Computed values

Hf2Co2Cu (space group P4/mbm), on the lattice of Hf2Co2Au by DFT-r2SCAN → avg. NN distance r_NN 2.582 Å, Cu-site bond length averaged over the 14 nearest neighbours 2.983 Å